First-principles data

## Ba2Y2O5 (Pbam, #55)
r²SCAN results
lattice thermal conductivity in its best direction at 300 K by the Boltzmann equation in r2SCAN: 2.55 W/(m K)

## CdAlSbTe (Pmn21, #31), temperature: 300
r2SCAN+rVV10 results
lattice thermal conductivity in its best direction at 300 K by the Boltzmann equation in r2SCAN: 6.56 W/(m K)
mean lattice thermal conductivity with one isotope of each element at 300 K by the Boltzmann equation in r2SCAN: 5.30 W/(m K)
share of the heat-carrying phonons' scattering that is by four-phonon collisions at 300 K by the Boltzmann equation in r2SCAN: 17.7 %
free path beyond which half of the heat is carried at 300 K by the Boltzmann equation in r2SCAN: 155.9 nm
lattice thermal conductivity along a at 300 K by the Boltzmann equation in r2SCAN: 6.56 W/(m K)
lattice thermal conductivity along b at 300 K by the Boltzmann equation in r2SCAN: 4.07 W/(m K)

## half-Heusler ThRhSb
r²SCAN results
lattice thermal conductivity in its best direction at 300 K by the Boltzmann equation in r2SCAN: 3.80 W/(m K)